Computed values

1. strontium manganese tungsten oxide (SrMnWO6) (P312): PBEsol+DMFT largest persistent d-electron local moment in the paramagnet 2.949 μB, largest instantaneous d-electron local moment 3.151 μB
2. tin indium bismuth telluride (SnInBiTe4), nanosheet, +3% uniaxial strain along a shortest lattice vector: PBEsol (remark: doubtful) electron affinity χ 4.87 eV
3. tin zirconium oxide (SnZrO3) (Amm2), +1% biaxial strain in the (010) plane, other dimensions held: PBEsol conduction-band effective mass 0.37 m₀
4. LiZnSeH (R-3m): M11-L theoretical Eg 2.99 eV
5. Pb3Mg3SSe5 (P3m1), +3% shear strain between [0001] and [1-100]: revPBE0 theoretical Eg 1.56 eV
6. C28H14O6 (P21/c): rVV10 conduction-band effective mass 2.45 m₀
7. Ga2AlSb2P (Imm2): PBEsol (remark: without LO-TO splitting) highest Γ-point phonon frequency 382 1/cm
8. Sr-Au compound SrAu3 (R-3m): HSE06 cell volume per atom 24.6 Å³ per atom